We ran r2SCAN+rVV10 on orthorhombic CoHPO3·H2O (Pca21, #29) and found that its mass density is 2.98 g/cm3, its energy relative to competing phases is 52 meV atom⁻¹ and its energy of cohesion is 4.42 eV/atom.

We ran a learned potential, on slabs that it relaxed and DFT didn't on fluorite-type AuGa2 (face: (1 0 0)) and found that its average surface energy of the equilibrium crystal shape from slabs relaxed with a machine-learned potential rather than DFT is 1.09 J m-2, its surface area share of the dominant form in the equilibrium morphology (slabs relaxed by ML potential, not DFT) is 44 %, its equilibrium morphology flatness from MLFF-optimised slabs without DFT re-optimisation is 1, its Wulff shape elongation (MLIP-relaxed slabs, no DFT relaxation) is 1, its Wulff shape sphericity (MLIP-relaxed slabs, no DFT relaxation) is 0.95 and its {100} contribution to the surface area of the equilibrium crystal shape (ECS), from slabs optimized with an ML potential rather than DFT is 12 %.

We ran r2SCAN+rVV10 on orthorhombic Sc3GeTe2 (Immm, #71) and found that its enthalpy of formation is -1.3 eV/atom.

When triclinic NaSrCaSi4O10F (P-1, #2) is calculated with an estimate of Ce³⁺'s light (r2SCAN+U ΔSCF and a learned potential's force constants, scaled to measurement), the est. Ce(III) 5d-to-4f transition energy in emission is 3.27 eV.

We ran HSE on rhombohedral Pb4GeTeS4 (R3m, #160) and found that its calculated lowest direct bandgap is 0.88 eV.

We ran a fit to the RPA's screening (on r2SCAN's bands) on hexagonal ScGaO3 (P63cm, #185) and found that its range-separation parameter μ is 1.46 Å⁻¹.

We ran r2SCAN+rVV10 on a hexagonal CsMo3Te3(11-20) slab (P63/m, #176) and found that its surface formation energy is 0.3 J m-2.

When tetragonal Cu3GaS4 (I-42m, #121) is calculated with HSE, the magnetic moment is 0.2 μB/atom.

We ran r²SCAN on Ti3Nb2Ga3 (P63/mcm) and found that its bulk modulus K is 141 GPa.

When tetragonal Cu2BeGeSe4 (I-42m, #121) is calculated with HSE, the enthalpy of formation is -0.5 eV/atom.

We ran r2SCAN+rVV10 on rhombohedral Fe6CoGe (R-3m, #166) and found that its mass density is 8.29 g/cm3, its energy relative to competing phases is 19 meV atom⁻¹, its energy of cohesion is 4.92 eV/atom and its total DOS at the Fermi energy is 0.55 per eV per atom.

When the (110) surface of zinc-blende GaP (F-43m) (sites: 1) is calculated with the study of adsorption in the RPA (on RPBE's orbitals and r2SCAN+rVV10's structures), the RPA adsorption energy of NH3 is -1.31 eV.